Computed values

Task: estimate the r²SCAN+rVV10 result for the reaction Zr-O + H2S → Zr-SH + H-O of one molecule with one Zr-O bond in amorphous ZrO2 (at one 1.96 Å bond picked for a low product, with the attacked Zr bonded to 6 O, and the leaving O to 2 Zr at an angle of 146° to the bond, with the molecule beside it, before it reacts) (remark: a learned potential made the glass; other bonds change too).
Answer: QTAIM charge of the attacked Zr center 2.62 e, Bader charge on the leaving O atom -1.31 e, net Bader charge on the reacting molecule's S 0.01 e and q_Bader(transferred H) -0.01 e